Computed values

Task: estimate the rev-vdW-DF2 result for the band of the antisymmetric Si-O stretch of OH bonded to Si (mixed with the bend of OH bonded to Si; one mode per cell) at the reacting site before the step O-H* + HfCl4 → O-HfCl3* + HCl on amorphous SiO₂ with 4.1 OH/nm² (cell area 1.5 nm²) (remark: one small patch, and a learned potential made the glass).
Answer: mean bond length ⟨r⟩ of the stretching bonds 1.624 Å

Task: estimate the r2SCAN+rVV10 result for the band of the Si-H stretch of SiH bonded to Ge and two Si (one mode per cell) beside the reacting site before the step Si2H6(g) → Si2H5* + H* (at two bonded surface atoms (bare Ge and bare Ge)) on H-terminated Si(110) (apart from the reaction site) (cell area 1.3 nm²).
Answer: mean bond length ⟨r⟩ of the stretching bonds 1.497 Å and Cartesian interatomic force constant along the bond 15.6 eV/Å²

Q: What does r2SCAN+rVV10 give for the band of the antisymmetric N-H stretch of weakly hydrogen-bonded NH2 bonded to Hf and Si (one mode per cell) at the reacting site after the step N-Hf(NH2)(NEtMe)2* + NH3 → N-Hf(NH2)2(NEtMe)* + HNEtMe (earlier: Hf(NEtMe)4 binds at N-H and loses NEtMe as HNEtMe, then NH3 replaces the grafted group's NEtMe with NH2, releasing HNEtMe) on β-Si3N4(0001) with 6.0 NH2 and 6.0 NH per nm² (1.5 nm² cell) (remark: the product may have lower forms)?
A: The mean bond length ⟨r⟩ of the stretching bonds is 1.016 Å, the Cartesian interatomic force constant along the bond is 40.4 eV/Å² and the hydrogen-bonded H···N separation is 2.60 Å.